crystal	case	theory	remark	energy change on desorption of the etch product [eV]
α-AlF3(01-12) (CN = 5 site)	reaction Al(acnac)2* + F* → Al vacancy + AlF(acnac)2(g) (acnac = 4-iminopent-2-en-2-olate) at a top Al atom (originally bonded to 5 F), in-plane supercell area: 1.92 nm2	rev-vdW-DF2//r2SCAN+rVV10	not checked against measurements; a state may be metastable	4.42
ZrO2(-111) (monoclinic, fluorinated surface, 18.0 F/nm²)	reaction Zr(OCH3)4* → Zr vacancy + Zr(OCH3)4(g) at a top Zr atom (originally bonded to 6 F; already out on the surface, 6.4 Å from its lattice site), after surface restructuring, in a cell of 1.33 nm²	r2SCAN+rVV10	not checked against measurements; includes a rearrangement of the surface; the surface has many rebuilt forms, and lower ones may exist; the surface is metastable, as it has a lower form	3.86